Simulation summary

Within transition-state theory on optB88-vdW//r2SCAN+rVV10 (no better than guessing on published processes), the initial uptake of bis(cyclopentadienyl)dimethylhafnium with no inhibitor on pristine Cu(111) against a β-Si3N4(0001) surface carrying 6.0 OH and 6.0 NH groups per nm² (precursor at 10 Pa) (remark: r2SCAN+rVV10 missed its lab check on sticking probabilities; first steps on ideal surfaces, not a film's selectivity; the limits are for a further step that takes 1 s or no time; the slab has a lower form; this approach missed its lab check on selectivity; uptake on Cu(111) may be too high) is found to have a lower limit of log10 of the uptake rate on Cu(111) over that on hydroxylated Si3N4 (150 °C) of -8.3, a lower limit of log10 of the uptake rate on Cu(111) over that on hydroxylated Si3N4 (250 °C) of -6.5, a lower limit of log10 of the uptake rate on Cu(111) over that on hydroxylated Si3N4 (350 °C) of -5.2, a upper limit of log10 of the uptake rate on Cu(111) over that on hydroxylated Si3N4 (150 °C) of -4.4, a upper limit of log10 of the uptake rate on Cu(111) over that on hydroxylated Si3N4 (250 °C) of -3.6 and a upper limit of log10 of the uptake rate on Cu(111) over that on hydroxylated Si3N4 (350 °C) of -3.0.